First-principles data

tetragonal C6Si5Sn (space group P-4m2)
functional: PBEsol
remark: doubtful
effective mass of electrons: 0.29 m0

tetragonal AgK5O2Pd (space group P4/mmm)
functional: MACE-MPA-0 (machine-learned potential)
single-crystal elastic constant C44: 6.93 GPa
Poisson's ratio (Voigt–Reuss–Hill average): 0.242
longitudinal sound speed in the polycrystalline material: 3.318 km s⁻¹
isotropic aggregate VS: 1.935 km s⁻¹
θD from elastic constants: 204.8 K

monoclinic O7Sc2V2 (space group C2/m), spins ferromagnetic
functional: SOGGA
atomic volume: 12.6 Å³ per atom

rhombohedral Mo3W4 (space group R-3m)
functional: HSE06
atomic volume: 15.7 Å³ per atom

monoclinic AgCu4Pt3 (space group P2/m)
functional: EAM (force field)
atomic volume: 13.1 Å³ per atom

monoclinic C4PbSi4Sn (space group Cm), on the lattice of GeSi4C4Sn
functional: LDA
density of states within about 0.2 eV of the Fermi energy: 0.154 states/eV per atom

monoclinic MoPtSe4 (space group C2/m)
functional: rev-vdW-DF2
remark: doubtful: it includes the strain energy of another functional's geometry
formation energy per atom: -0.26 eV per atom

hexagonal Al6MnSi2 (space group P-62m)
functional: WC
atomic volume: 15.2 Å³ per atom

ZrIn6 (space group Fm-3m)
functional: HSE06
atomic volume: 25.0 Å³ per atom

LaIr3B (space group Pm-3m)
functional: PET-OMat-S (machine-learned potential)
longitudinal sound speed in the polycrystalline material: 4.604 km s⁻¹
isotropic aggregate VS: 2.432 km s⁻¹
θD from elastic constants: 321.4 K

monoclinic BrC5F2I2N (space group P21/c)
functional: rVV10
effective mass of electrons: 1.78 m0

orthorhombic CdCu2S4Si (space group Aem2)
functional: HSE06
remark: doubtful: it includes the strain energy of another functional's geometry
energy per atom referenced to the I-42m atomic arrangement: 156.2 meV/atom